Compound; Symmetry; Case; Method; Remark; Result
TaTiMo2P4; Amm2, no. 38; -; r2SCAN; -; volume 15 Å³ per atom
ThOsH6; R-3m, no. 166; -; PBEsol0; -; volume 8 Å³ per atom
ordered Zn0.5Hg0.5Se; P3m1, no. 156; -; PBEsol; -; volume 26 Å³ per atom
tetragonal MoB; -; +1.6% biaxial strain in the (100) plane, other dimensions held; PBEsol; without LO-TO splitting; highest zone-center phonon 659 cm⁻¹
Hf2Ru; P-3m1, no. 164; -; rev-vdW-DF2; doubtful: it includes the strain energy of another functional's geometry; formation energy -0.4 eV per atom
In2Al5P3As4; R3m, no. 160; -1.5% uniaxial strain along [0001]; r2SCAN+D4; -; "energy relative to the unstrained cell 2.221 meV/atom; uniaxial stress, positive in tension -2.047 GPa"
GePbN2O; Cm; -; r2SCAN; -; calculated band gap 1.1 eV
TiMo2; Cmmm; -; HSE06; -; lowest optical phonon at the zone centre (negative if imaginary) 129.1 cm⁻¹